Calculated properties

formula & symmetry & case & functional & ΔH_f [eV/atom] & measured \\
\hline
AlB2-type scandium diboride & P6/mmm, no. 191 & - & r2SCAN & -0.91 & formation enthalpy = -63.3 kcal/mol (298 K) \\
Na5Ca4V4O17 & I-4 & - & r2SCAN+U & -2.67 & - \\
CH4 & I-42m & - & r2SCAN+rVV10 & -0.26 & - \\
Au₂Zr₂N & R3̄m, no. 166 & - & r2SCAN & -0.97 & - \\
ZnMg₃K₄P₄ & P4̄2m, no. 111 & - & HSE06 & -0.68 & - \\
K6NaCu7Te7 & P63/m & - & r2SCAN+rVV10 & -0.66 & - \\
Sr₁₅SiO₁₆ & R3m, no. 160 & - & r2SCAN & -2.87 & - \\
Zn2SbBr2 & P21 & - & r2SCAN & -0.64 & - \\
AgGa6Br6Cl5 & P1 & - & rev-vdW-DF2 & -0.80 & - \\
CuNb₇B₁₆ & P6/mmm, no. 191 & no spin & r2SCAN & -0.62 & - \\
Lu4HfGe3O14 & R-3m & - & r2SCAN & -3.06 & - \\
CsHf24Sb20Te8 & P-6m2 & - & r2SCAN+rVV10 & -0.70 & - \\
Sc3Co7B2 & R-3m & - & r2SCAN & -0.34 & - \\
OsSiTe & P2₁/c, no. 14 & - & r2SCANh & -0.19 & - \\
Ta₃La₃N₈ & Pc, no. 7 & - & r2SCAN & -1.59 & - \\
CuBF4 & Pbca & - & r2SCAN+rVV10 & -2.41 & - \\
SbC₂N₂F₅ & Cmcm, no. 63 & - & r2SCAN+rVV10 & -1.19 & - \\
OsHf₆Te₂ & P6̄2m, no. 189 & - & r2SCAN & -0.50 & - \\
Mg2SnSe4 & Pnma & - & r2SCAN+rVV10 & -1.02 & - \\
Nb₆Sc₅ZnO₂₄ & P1, no. 1 & - & r2SCAN & -3.14 & - \\
Sc5Te4Se4 & C2/m & - & r2SCAN+rVV10 & -1.61 & - \\
Hf₆Ge₅ & Ibam, no. 72 & - & r2SCAN & -0.70 & - \\
caesium cyanate & Ima2, no. 46 & - & r2SCAN & -1.09 & - \\
In₂SbAs & P4̄m2, no. 115 & - & r2SCAN+rVV10 & -0.26 & - \\